Relaxed structures from a DFT study of these cases:
- an N vacancy with added F near the interface of Si3N4 on the polar faces of GaN
- an N vacancy near the interface of Si3N4 on the polar faces of GaN

They can include metastable forms and reference structures, such as a clean host or a free molecule. Learned potentials proposed many of the starting structures, and made any amorphous part.

A periodic cell (FGa75H21N145Si50, charge +2), relaxed in r2SCAN:
292
Lattice="11.4786 0 0 -0.4415 11.4701 0 -0.2932 -0.2245 23.9293" pbc="T T T"
H 7.257 10.284 0.025
N 10.163 1.23 0.447
N 0.035 6.628 0.535
N 9.18 4.405 0.687
N 1.688 0.431 0.827
N 6.995 1.964 0.785
N 3.845 2.713 0.837
N 0.764 3.564 0.838
N 6.128 4.98 0.763
N 3.058 5.776 0.85
N 2.169 8.857 0.831
N 10.542 9.634 0.784
N 4.306 11.09 0.78
N 8.305 7.352 0.93
N 5.267 8.079 0.895
N 7.421 10.401 1.012
Ga 8.735 2.497 1.262
Ga 9.235 10.968 1.325
Ga 6.535 0.273 1.45
Ga 0.408 1.674 1.366
Ga 5.697 3.168 1.413
Ga 10.949 4.867 1.425
Ga 4.748 6.264 1.419
Ga 1.79 7.03 1.369
Ga 10.133 7.843 1.353
Ga 0.844 10.185 1.389
Ga 3.371 0.9 1.457
Ga 2.588 4.088 1.466
Ga 7.841 5.56 1.466
Ga 3.919 9.336 1.496
Ga 6.998 8.613 1.567
N 0.355 1.741 3.336
N 8.795 2.506 3.269
N 10.965 4.833 3.34
N 1.69 7.09 3.348
N 10.104 7.847 3.31
N 9.219 10.938 3.3
N 6.533 0.198 3.399
N 3.471 0.949 3.402
N 5.654 3.261 3.367
N 2.569 4.004 3.404
N 7.872 5.55 3.382
N 4.811 6.317 3.385
N 3.908 9.365 3.412
N 0.814 10.125 3.36
N 7.001 8.613 3.468
Ga 1.68 0.451 3.988
Ga 10.091 1.237 3.989
Ga 7.011 1.996 3.959
Ga 3.899 2.735 4.023
Ga 0.802 3.51 3.995
Ga 9.208 4.269 3.983
Ga 6.099 5.031 4.02
Ga 3.02 5.808 3.983
Ga -0.054 6.604 4.015
Ga 8.35 7.335 4.018
Ga 2.119 8.864 4.019
Ga 10.531 9.647 3.975
Ga 7.455 10.428 4.007
Ga 5.226 8.084 4.057
Ga 4.342 11.159 4.052
N 7.004 1.989 5.928
N 9.211 4.278 5.936
N 3.014 5.808 5.946
N 10.525 9.648 5.937
N 1.682 0.459 5.96
N 10.09 1.226 5.954
N 3.896 2.745 5.973
N 0.804 3.513 5.952
N 6.11 5.035 5.963
N -0.072 6.586 5.963
N 8.34 7.346 5.961
N 5.222 8.099 5.992
N 2.123 8.878 5.969
N 7.45 10.415 5.96
N 4.337 11.163 5.996
Ga 6.554 0.211 6.587
Ga 3.44 0.969 6.611
Ga 0.376 1.734 6.617
Ga 8.759 2.493 6.576
Ga 5.668 3.243 6.579
Ga 2.571 4.026 6.591
Ga 10.977 4.792 6.584
Ga 7.88 5.556 6.559
Ga 4.776 6.302 6.588
Ga 1.706 7.089 6.588
Ga 10.098 7.88 6.597
Ga 7 8.626 6.571
Ga 3.887 9.374 6.601
Ga 0.804 10.155 6.615
Ga 9.214 10.914 6.6
N 8.754 2.497 8.533
N 5.659 3.236 8.534
N 10.988 4.797 8.544
N 7.874 5.57 8.507
N 4.775 6.293 8.539
N 1.706 7.095 8.537
N 6.99 8.627 8.525
N 3.881 9.361 8.546
N 6.54 0.198 8.553
N 3.436 0.971 8.572
N 0.384 1.732 8.597
N 2.57 4.023 8.554
N 10.1 7.909 8.558
N 0.81 10.157 8.596
N 9.212 10.914 8.566
Ga 9.203 4.297 9.106
Ga 6.111 5.018 9.124
Ga -0.062 6.607 9.132
Ga 8.329 7.359 9.115
Ga 5.22 8.085 9.118
Ga 10.082 1.232 9.183
Ga 6.987 1.981 9.171
Ga 3.889 2.754 9.197
Ga 0.827 3.518 9.229
Ga 3.001 5.804 9.184
Ga 2.124 8.865 9.213
Ga 7.439 10.405 9.162
Ga 4.31 11.146 9.152
Ga 1.702 0.451 9.276
Ga 10.54 9.686 9.269
N 9.196 4.333 11.041
N 10.06 1.246 11.13
N 6.987 1.961 11.146
N 6.115 4.984 11.08
N 2.989 5.807 11.137
N -0.074 6.646 11.067
N 8.336 7.378 11.062
N 5.225 8.051 11.066
N 7.428 10.4 11.137
N 4.267 11.099 11.097
N 3.886 2.761 11.163
N 0.817 3.535 11.237
N 2.131 8.841 11.18
N 1.718 0.441 11.284
N 10.548 9.749 11.329
Ga 10.955 4.871 11.634
Ga 7.847 5.585 11.632
Ga 6.966 8.611 11.647
Ga 6.471 0.154 11.686
Ga 8.765 2.558 11.682
Ga 4.78 6.252 11.68
Ga 10.099 7.917 11.717
Ga 3.916 9.292 11.729
Ga 3.499 0.975 11.826
Ga 5.661 3.218 11.753
Ga 1.669 7.058 11.805
Ga 9.12 11.007 11.85
Ga 0.34 1.722 11.851
Ga 2.593 4.056 11.903
Ga 0.922 10.117 12.003
H 0.183 1.54 13.39
N 6.079 -0.074 13.511
H 3.914 1.161 13.457
N 8.936 2.949 13.544
N 10.771 5.215 13.583
N 8.033 5.722 13.59
N 4.998 6.095 13.583
N 6.95 8.279 13.571
N 1.372 7.138 13.735
N 9.942 7.82 13.687
N 4.034 8.676 13.746
N 5.574 3.132 13.821
N 2.95 4.257 13.782
N 9.01 -0.017 13.918
Si 8.335 7.351 13.883
H -0.031 4.55 13.994
N 1.538 9.818 13.969
H 6.545 3.353 14.066
Si 9.143 4.558 14.065
H 4.249 9.619 14.111
Si 5.452 7.6 14.172
Si 4.565 4.625 14.324
Si -0.231 6.828 14.268
H 0.417 2.682 14.409
Si 5.502 1.282 14.486
Si 2.358 8.344 14.479
H 9.302 10.962 14.471
Si 6.933 11.178 14.581
Si 8.793 1.698 14.683
N 0.54 3.397 15.137
N 7.202 1.359 15.214
Si 2.19 3.848 15.237
Si 0.871 10.61 15.256
N 1.496 0.821 15.487
N 9.211 4.377 15.743
N 10.656 10.651 15.738
N 3.385 2.696 15.819
F 8.301 7.891 15.812
N 4.631 0.405 15.877
N 10.052 1.833 15.882
N 5.681 7.625 15.895
N 6.589 10.175 15.905
N -0.283 6.741 16.032
Si 10.58 3.437 16.139
N 4.746 4.795 16.056
N 2.775 8.045 16.175
Si -0.125 0.84 16.263
Si 3.014 1.142 16.264
H 9.127 5.201 16.324
N 2.006 5.183 16.398
Si 6.926 8.626 16.463
Si 4.574 3.295 16.939
Si 4.346 7.907 16.891
N 1.318 10.081 16.907
Si 5.264 10.876 16.917
H 6.465 2.023 17.039
Si 0.55 5.559 17.138
Si 3.51 5.343 17.186
Si 10.593 7.508 17.411
Si -0.311 10.314 17.365
N 4.264 9.555 17.53
N 11.079 4.125 17.605
Si 2.525 9.193 17.601
N 5.725 2.322 17.68
H 6.873 6.064 17.787
N 2.618 1.326 17.914
N -0.129 0.418 18.024
N 4.081 6.671 18.076
N 7.127 8.755 18.136
N 10.438 9.031 18.086
N 6.853 0.1 18.165
N 3.552 3.961 18.175
N 9.466 6.483 18.15
H 2.093 0.589 18.357
N 0.463 6.782 18.501
Si 7.964 6.034 18.774
Si 2.726 2.698 18.921
Si 7.393 10.367 18.882
Si 10.045 3.857 19.038
Si 5.904 1.282 19.141
N 9.6 2.207 19.141
N 8.385 4.474 19.345
N 2.058 8.85 19.329
Si 10.367 0.714 19.446
H 8.608 2.183 19.351
N 8.997 10.692 19.533
Si 10.521 6.435 19.562
Si 6.506 8.123 19.721
Si 4.285 6.272 19.797
Si 10.136 9.348 19.786
N 4.994 -0.095 19.946
Si 1.583 7.282 19.935
N 1.375 3.006 19.97
N 3.908 2.25 20.061
N 10.988 4.902 20.067
N 5.424 4.905 20.153
N 2.517 5.849 20.167
N 7.506 6.864 20.238
N 4.891 7.92 20.246
N 6.457 2.496 20.338
N 6.662 9.743 20.309
Si 7.118 4.091 20.434
N 9.895 7.792 20.383
N 2.16 0.312 20.494
Si 1.176 4.612 20.63
Si 1.728 10.064 20.628
Si 4.929 3.353 20.749
Si 3.799 0.716 20.793
Si 4.789 9.736 20.803
N -0.011 9.887 20.765
Si 1.15 1.586 21.062
N 11.006 0.934 21.151
H -0.341 10.729 21.26
N 0.693 7.325 21.517
Si 8.672 7.373 21.512
H 0.19 8.215 21.533
N 3.147 9.861 21.681
Si 7.255 10.103 21.925
N 8.367 0.29 22.145
N 7.359 4.328 22.171
N 0.796 4.815 22.323
N 9.557 6.007 22.34
N 8.184 8.748 22.341
N 4.518 3.627 22.393
N 5.533 10.145 22.394
H 7.575 0.821 22.534
N 4.088 0.932 22.464
Si 9.81 1.255 22.528
N 1.687 2.292 22.54
N 10.123 3.031 22.52
H 5.467 6.116 22.559
Si -0.155 6.212 22.669
Si 8.964 4.383 22.849
Si 5.776 4.725 22.951
Si 4.059 10.823 22.97
Si 3.437 2.396 23.052
Si 0.387 3.339 23.052
H 1.941 8.638 23.739
H 10.185 9.4 23.693
H 5.013 7.907 23.805
H 7.943 7.284 23.852

A periodic cell (FGa75H21N145Si50), relaxed in r2SCAN:
292
Lattice="11.4786 0 0 -0.4415 11.4701 0 -0.2932 -0.2245 23.9293" pbc="T T T"
H 7.242 10.28 0.02
N 10.165 1.229 0.43
N 0.038 6.633 0.533
N 9.182 4.407 0.68
N 1.689 0.43 0.814
N 6.992 1.964 0.776
N 3.84 2.715 0.834
N 0.763 3.568 0.831
N 6.135 4.979 0.763
N 3.063 5.778 0.844
N 2.171 8.857 0.823
N 10.541 9.633 0.774
N 4.303 11.092 0.779
N 8.305 7.355 0.925
N 5.268 8.077 0.888
N 7.418 10.399 1.006
Ga 8.735 2.497 1.256
Ga 9.235 10.968 1.318
Ga 6.535 0.274 1.449
Ga 0.407 1.673 1.354
Ga 5.696 3.168 1.411
Ga 10.949 4.875 1.424
Ga 4.752 6.263 1.42
Ga 1.79 7.029 1.363
Ga 10.136 7.84 1.353
Ga 0.842 10.183 1.381
Ga 3.368 0.901 1.454
Ga 2.586 4.092 1.462
Ga 7.848 5.562 1.468
Ga 3.919 9.335 1.491
Ga 6.999 8.611 1.567
N 0.357 1.739 3.322
N 8.795 2.507 3.261
N 10.965 4.832 3.339
N 1.692 7.087 3.341
N 10.104 7.845 3.309
N 9.22 10.934 3.292
N 6.535 0.194 3.395
N 3.473 0.947 3.395
N 5.655 3.26 3.364
N 2.57 4.003 3.396
N 7.875 5.551 3.383
N 4.815 6.316 3.386
N 3.912 9.362 3.406
N 0.814 10.121 3.351
N 7.003 8.609 3.466
Ga 1.68 0.448 3.983
Ga 10.092 1.236 3.978
Ga 7.014 1.994 3.955
Ga 3.899 2.733 4.02
Ga 0.803 3.506 3.989
Ga 9.209 4.267 3.987
Ga 6.104 5.029 4.025
Ga 3.021 5.806 3.981
Ga -0.053 6.603 4.015
Ga 8.353 7.335 4.026
Ga 2.122 8.86 4.013
Ga 10.53 9.643 3.977
Ga 7.457 10.424 4.01
Ga 4.343 11.156 4.048
Ga 5.231 8.084 4.062
N 10.094 1.22 5.939
N 7.006 1.982 5.92
N 0.812 3.507 5.943
N 9.211 4.275 5.944
N 3.018 5.802 5.942
N 10.529 9.636 5.942
N 1.687 0.454 5.951
N 3.899 2.741 5.968
N 6.119 5.032 5.973
N -0.068 6.585 5.966
N 8.342 7.34 5.974
N 5.232 8.098 6
N 2.133 8.872 5.96
N 7.452 10.404 5.967
N 4.341 11.159 5.991
Ga 6.557 0.207 6.588
Ga 3.443 0.964 6.611
Ga 0.378 1.729 6.61
Ga 8.762 2.481 6.568
Ga 5.67 3.234 6.575
Ga 2.576 4.02 6.593
Ga 10.987 4.785 6.576
Ga 7.886 5.556 6.581
Ga 4.776 6.301 6.586
Ga 1.713 7.087 6.586
Ga 10.098 7.871 6.615
Ga 7.008 8.618 6.595
Ga 3.891 9.373 6.604
Ga 0.813 10.149 6.61
Ga 9.218 10.911 6.596
N 8.754 2.48 8.523
N 5.659 3.224 8.528
N 11.004 4.787 8.533
N 4.772 6.294 8.535
N 1.718 7.091 8.534
N 3.886 9.36 8.55
N 6.543 0.194 8.554
N 3.443 0.965 8.573
N 0.388 1.728 8.587
N 2.579 4.017 8.559
N 7.879 5.572 8.556
N 10.092 7.893 8.602
N 7.004 8.613 8.576
N 0.824 10.149 8.586
N 9.216 10.909 8.56
Ga 9.227 4.268 9.08
Ga 6.09 5.006 9.11
Ga -0.042 6.588 9.123
Ga 5.212 8.081 9.126
Ga 10.093 1.223 9.182
Ga 6.99 1.977 9.175
Ga 3.893 2.744 9.207
Ga 0.837 3.504 9.232
Ga 3.005 5.796 9.194
Ga 8.334 7.352 9.172
Ga 2.13 8.86 9.221
Ga 7.449 10.416 9.168
Ga 4.317 11.143 9.163
Ga 1.703 0.447 9.274
Ga 10.555 9.695 9.265
N 9.236 4.281 11.006
N 10.076 1.225 11.127
N 6.078 4.962 11.056
N -0.031 6.612 11.054
N 5.212 8.044 11.072
N 7.437 10.428 11.144
N 4.277 11.095 11.115
N 6.993 1.969 11.157
N 3.889 2.75 11.18
N 0.831 3.521 11.242
N 3.006 5.793 11.152
N 2.139 8.829 11.195
N 1.725 0.443 11.286
N 8.342 7.37 11.323
N 10.586 9.775 11.312
Ga 10.972 4.851 11.638
Ga 7.829 5.429 11.558
Ga 6.473 0.172 11.704
Ga 8.786 2.52 11.686
Ga 4.788 6.248 11.703
Ga 10.243 7.953 11.682
Ga 6.893 8.692 11.661
Ga 3.496 0.966 11.839
Ga 5.654 3.209 11.778
Ga 1.696 7.043 11.826
Ga 3.912 9.294 11.756
Ga 0.348 1.712 11.858
Ga 2.597 4.043 11.921
Ga 9.145 10.996 11.875
Ga 0.953 10.131 12.021
Si 8.346 7.27 13.307
H 0.178 1.562 13.401
N 6.092 -0.077 13.532
N 8.982 2.914 13.54
N 8.018 5.627 13.481
H 4.014 1.222 13.551
N 10.775 5.2 13.585
N 5.014 6.097 13.606
N 9.94 7.781 13.612
N 6.976 8.259 13.579
N 5.582 3.175 13.839
N 2.942 4.273 13.804
N 1.369 7.134 13.76
N 4.069 8.656 13.78
N 9.011 -0.003 13.971
H -0.031 4.538 14.005
Si 9.143 4.534 14.04
N 1.594 9.807 13.999
H 6.549 3.401 14.087
H 4.266 9.605 14.138
Si 5.507 7.587 14.197
Si 4.558 4.634 14.343
Si -0.255 6.83 14.254
H 0.422 2.665 14.439
Si 5.452 1.285 14.477
Si 2.386 8.324 14.501
H 9.303 10.957 14.5
Si 6.936 11.217 14.609
Si 8.803 1.706 14.717
N 7.195 1.389 15.233
N 0.534 3.394 15.155
Si 2.167 3.888 15.262
Si 0.909 10.595 15.273
N 1.505 0.807 15.508
N 9.184 4.342 15.717
N 10.685 10.621 15.73
N 3.36 2.721 15.848
N 4.623 0.41 15.92
N 10.065 1.832 15.931
N 5.769 7.611 15.93
N 6.593 10.2 15.926
N -0.403 6.813 16.021
N 4.701 4.826 16.079
F 8.576 8.115 16.065
Si 10.586 3.457 16.16
N 2.828 8.018 16.189
Si -0.118 0.81 16.282
Si 3.009 1.16 16.29
H 9.04 5.142 16.317
N 1.94 5.241 16.404
Si 6.953 8.674 16.499
Si 4.398 7.891 16.915
N 1.342 10.05 16.926
Si 5.252 10.882 16.935
H 6.401 2.032 17.023
Si 4.538 3.328 16.967
Si 9.993 7.622 17.056
Si 3.446 5.378 17.2
Si 0.497 5.717 17.168
Si -0.295 10.249 17.355
N 4.292 9.54 17.546
N 11.036 4.218 17.602
Si 2.545 9.154 17.623
N 5.695 2.343 17.7
H 6.809 6.062 17.836
N 2.593 1.347 17.934
N -0.126 0.352 18.027
N 10.375 8.966 18.011
N 9.378 6.477 18.1
N 4.079 6.674 18.105
N 6.863 0.12 18.176
N 3.501 3.991 18.19
N 7.123 8.771 18.17
H 2.08 0.601 18.375
H 8.732 2.129 18.642
N 0.578 6.745 18.584
Si 7.91 6 18.809
Si 2.677 2.726 18.934
Si 7.385 10.381 18.907
Si 5.911 1.282 19.146
N 9.625 2.206 19.123
Si 10.046 3.879 19.052
N 8.352 4.438 19.326
N 2.101 8.843 19.346
Si 10.37 0.705 19.439
Si 10.564 6.498 19.42
N 8.992 10.683 19.521
Si 10.121 9.321 19.723
Si 4.283 6.264 19.83
Si 6.503 8.129 19.751
N 4.976 -0.069 19.939
Si 1.603 7.262 19.948
N 1.301 3.024 19.955
N 3.825 2.295 20.111
N 10.924 4.957 20.074
N 5.432 4.899 20.158
N 2.561 5.85 20.252
N 7.499 6.864 20.258
N 9.894 7.775 20.333
N 4.894 7.922 20.272
N 6.645 9.758 20.323
N 6.406 2.475 20.357
Si 7.12 4.035 20.441
N 2.147 0.316 20.503
Si 1.13 4.639 20.619
Si 1.728 10.063 20.607
N -0.019 9.891 20.668
Si 3.781 0.739 20.795
Si 4.9 3.366 20.756
Si 4.778 9.746 20.811
N 10.995 0.942 21.133
Si 1.137 1.598 21.055
H -0.362 10.726 21.166
N 0.703 7.351 21.546
Si 8.695 7.371 21.496
H 0.183 8.228 21.533
N 3.143 9.875 21.681
Si 7.258 10.11 21.931
N 8.36 0.296 22.139
N 7.367 4.303 22.168
N 0.774 4.825 22.316
N 8.206 8.759 22.313
N 4.519 3.638 22.407
N 9.549 6.024 22.356
N 5.528 10.155 22.4
H 7.568 0.832 22.519
N 4.084 0.941 22.465
Si 9.806 1.259 22.518
N 1.683 2.306 22.528
N 10.123 3.036 22.511
H 5.5 6.114 22.555
Si -0.158 6.233 22.663
Si 8.97 4.391 22.844
Si 3.432 2.406 23.05
Si 0.381 3.348 23.046
Si 5.789 4.72 22.953
Si 4.053 10.833 22.972
H 1.939 8.632 23.73
H 10.181 9.395 23.682
H 7.948 7.276 23.845
H 5.013 7.902 23.798

A periodic cell (FGa75H21N145Si50), relaxed in r2SCAN:
292
Lattice="11.4786 0 0 -0.4415 11.4701 0 -0.2932 -0.2245 23.9293" pbc="T T T"
H 7.224 10.294 0.035
N 10.16 1.251 0.447
N 0.03 6.644 0.548
N 9.178 4.42 0.692
N 1.683 0.447 0.833
N 6.99 1.978 0.798
N 3.833 2.733 0.845
N 0.76 3.586 0.833
N 6.129 4.997 0.775
N 2.165 8.871 0.825
N 10.537 9.648 0.779
N 4.293 11.115 0.793
N 3.055 5.791 0.859
N 8.299 7.366 0.935
N 5.261 8.095 0.895
N 7.412 10.415 1.018
Ga 8.736 2.512 1.251
Ga 10.132 7.852 1.346
Ga 9.23 10.984 1.309
Ga 6.524 0.286 1.448
Ga 0.403 1.694 1.353
Ga 5.688 3.184 1.407
Ga 10.947 4.889 1.419
Ga 4.747 6.276 1.415
Ga 1.782 7.044 1.36
Ga 0.84 10.196 1.378
Ga 3.365 0.92 1.458
Ga 2.579 4.103 1.464
Ga 7.842 5.572 1.468
Ga 3.912 9.354 1.488
Ga 6.995 8.624 1.563
N 0.357 1.743 3.33
N 8.796 2.504 3.267
N 10.967 4.834 3.338
N 1.692 7.094 3.346
N 10.104 7.849 3.307
N 9.219 10.937 3.29
N 6.53 0.197 3.399
N 3.47 0.951 3.406
N 5.651 3.261 3.367
N 2.569 4.007 3.404
N 7.873 5.55 3.386
N 4.811 6.32 3.384
N 3.906 9.367 3.408
N 0.815 10.126 3.354
N 7 8.613 3.466
Ga 1.68 0.45 3.985
Ga 10.094 1.234 3.981
Ga 7.01 1.995 3.951
Ga 3.896 2.736 4.023
Ga 0.804 3.509 3.99
Ga 9.211 4.266 3.977
Ga 6.097 5.03 4.016
Ga 3.02 5.81 3.979
Ga -0.051 6.605 4.008
Ga 8.351 7.336 4.015
Ga 2.12 8.864 4.018
Ga 10.531 9.648 3.968
Ga 7.455 10.429 4.001
Ga 5.224 8.086 4.053
Ga 4.341 11.159 4.053
N 10.099 1.204 5.944
N 7.005 1.971 5.918
N 0.815 3.497 5.944
N 9.219 4.26 5.928
N 3.017 5.796 5.942
N 10.532 9.635 5.928
N 1.69 0.443 5.958
N 3.897 2.731 5.972
N 6.11 5.021 5.957
N -0.062 6.575 5.952
N 8.344 7.334 5.955
N 5.223 8.089 5.986
N 2.13 8.866 5.968
N 7.455 10.404 5.952
N 4.343 11.149 5.997
Ga 7.883 5.538 6.548
Ga 6.56 0.194 6.595
Ga 3.447 0.953 6.62
Ga 0.383 1.719 6.613
Ga 8.764 2.467 6.562
Ga 5.671 3.225 6.575
Ga 2.579 4.014 6.598
Ga 10.991 4.779 6.57
Ga 4.777 6.293 6.587
Ga 1.713 7.076 6.595
Ga 10.108 7.866 6.591
Ga 7.001 8.616 6.567
Ga 3.892 9.362 6.613
Ga 0.809 10.138 6.62
Ga 9.218 10.893 6.602
N 8.763 2.447 8.508
N 5.664 3.2 8.521
N 11.016 4.773 8.515
N 7.881 5.532 8.487
N 4.778 6.276 8.529
N 1.719 7.071 8.539
N 10.116 7.881 8.539
N 6.993 8.607 8.51
N 6.551 0.166 8.558
N 3.449 0.944 8.576
N 0.397 1.706 8.584
N 2.586 4.002 8.558
N 3.891 9.338 8.554
N 0.818 10.124 8.594
N 9.219 10.871 8.563
Ga 9.233 4.249 9.054
Ga 6.103 4.987 9.106
Ga -0.051 6.58 9.136
Ga 8.338 7.335 9.084
Ga 5.233 8.061 9.136
Ga 10.1 1.187 9.174
Ga 6.995 1.953 9.173
Ga 3.898 2.726 9.217
Ga 0.842 3.489 9.233
Ga 3.013 5.784 9.209
Ga 2.136 8.838 9.233
Ga 7.447 10.372 9.189
Ga 4.322 11.119 9.182
Ga 1.711 0.418 9.28
Ga 10.551 9.648 9.288
N 9.252 4.247 10.958
N 6.101 4.943 11.044
N 8.342 7.33 10.996
N 10.091 1.174 11.108
N 6.998 1.931 11.145
N -0.063 6.611 11.062
N 5.249 8.019 11.074
N 4.287 11.066 11.121
N 3.897 2.728 11.174
N 0.84 3.494 11.23
N 3.007 5.787 11.16
N 2.152 8.804 11.194
N 7.437 10.354 11.166
N 1.725 0.393 11.256
N 10.562 9.691 11.337
Ga 7.885 5.501 11.493
Ga 8.801 2.493 11.642
Ga 10.974 4.833 11.631
Ga 6.484 0.126 11.723
Ga 4.81 6.229 11.719
Ga 10.072 7.856 11.736
Ga 7.003 8.54 11.688
Ga 0.361 1.676 11.849
Ga 5.669 3.191 11.765
Ga 1.666 7.027 11.843
Ga 3.941 9.253 11.759
Ga 3.49 0.934 11.872
Ga 2.607 4.029 11.928
Ga 9.142 10.954 11.875
Ga 0.941 10.08 12.021
N 8.062 5.497 13.346
H 3.725 1.082 13.444
H 0.251 1.479 13.387
N 9.087 2.82 13.477
N 6.133 -0.011 13.565
N 10.809 5.172 13.574
N 5.026 6.088 13.624
N 9.86 7.709 13.648
N 7.007 8.153 13.58
N 2.932 4.285 13.806
N 1.348 7.144 13.768
N 4.078 8.657 13.76
N 9.071 -0.063 13.944
N 5.58 3.129 13.877
Si 8.293 7.076 13.922
Si 9.188 4.44 13.974
H 0.013 4.522 13.992
N 1.59 9.811 13.978
H 6.545 3.416 14.083
H 4.265 9.599 14.139
Si 5.511 7.588 14.248
Si -0.279 6.83 14.297
Si 4.537 4.643 14.368
H 0.474 2.634 14.481
Si 2.39 8.324 14.502
H 9.351 10.896 14.499
Si 5.659 1.339 14.595
Si 7.002 11.181 14.628
Si 8.91 1.668 14.699
N 0.554 3.386 15.17
N 7.316 1.387 15.261
Si 2.159 3.932 15.286
Si 0.936 10.593 15.284
N 1.555 0.803 15.523
F 8.142 6.61 15.49
N 9.183 4.237 15.653
N 10.719 10.623 15.739
N 4.705 0.49 15.919
N 10.129 1.804 15.931
N 3.366 2.772 15.864
N 5.824 7.712 15.948
N 10.983 6.894 16.035
N 6.676 10.206 15.961
N 4.673 4.881 16.094
Si 10.603 3.447 16.167
H 8.974 5.034 16.232
N 2.883 8.048 16.177
Si -0.062 0.797 16.312
Si 3.052 1.2 16.29
N 1.893 5.302 16.402
Si 7.242 8.656 16.515
Si 9.661 7.793 16.937
Si 4.471 7.959 16.922
N 1.361 10.041 16.924
Si 5.321 10.885 16.939
Si 4.52 3.396 17.002
H 6.421 2.127 17.083
Si 0.422 5.827 17.144
Si 3.401 5.455 17.204
Si -0.279 10.222 17.371
N 11 4.274 17.586
Si 2.572 9.167 17.631
N 4.299 9.6 17.553
N 5.686 2.413 17.735
N 2.626 1.383 17.938
H 6.748 6.106 17.897
N -0.091 0.35 18.046
N 10.381 8.972 18.047
N 9.325 6.544 18.085
N 4.072 6.736 18.115
N 6.873 0.165 18.2
N 3.464 4.055 18.203
N 7.077 8.82 18.225
H 2.122 0.626 18.374
N 0.579 6.787 18.595
H 8.736 2.155 18.657
Si 7.889 6.043 18.82
Si 2.659 2.772 18.94
Si 7.38 10.409 18.938
Si 10.03 3.933 19.04
N 9.642 2.243 19.112
Si 5.914 1.314 19.162
N 8.327 4.468 19.327
Si 10.375 0.731 19.432
Si 10.524 6.581 19.357
N 2.11 8.878 19.362
N 8.985 10.728 19.547
Si 10.121 9.355 19.721
Si 4.266 6.315 19.838
Si 6.498 8.168 19.773
N 4.974 -0.024 19.964
N 1.269 3.06 19.952
Si 1.584 7.297 19.951
N 3.787 2.35 20.142
N 10.893 5.03 20.059
N 5.415 4.939 20.184
N 2.548 5.893 20.267
N 7.482 6.891 20.296
N 4.885 7.963 20.303
N 6.386 2.512 20.38
Si 7.101 4.077 20.444
N 9.886 7.816 20.356
N 6.634 9.801 20.363
N 2.143 0.351 20.512
Si 1.091 4.69 20.595
Si 1.723 10.095 20.613
N -0.02 9.921 20.69
Si 3.772 0.784 20.804
Si 4.882 3.408 20.77
Si 4.777 9.777 20.831
N 10.989 0.977 21.146
Si 1.129 1.634 21.054
H -0.362 10.75 21.193
Si 8.685 7.406 21.503
N 0.7 7.395 21.581
H 0.174 8.269 21.559
N 3.136 9.911 21.701
Si 7.255 10.137 21.956
N 8.355 0.327 22.166
N 7.358 4.329 22.183
N 0.754 4.854 22.309
N 4.511 3.671 22.43
N 9.536 6.054 22.382
N 8.199 8.785 22.354
N 5.523 10.186 22.436
H 7.561 0.866 22.533
N 4.074 0.973 22.482
Si 9.801 1.291 22.508
N 1.675 2.336 22.536
N 10.114 3.063 22.527
H 5.497 6.151 22.585
Si -0.172 6.263 22.652
Si 8.962 4.422 22.846
Si 0.375 3.38 23.04
Si 5.785 4.75 22.955
Si 4.042 10.863 22.976
Si 3.422 2.437 23.053
H 1.93 8.642 23.732
H 10.17 9.406 23.687
H 5.008 7.922 23.804
H 7.947 7.29 23.854
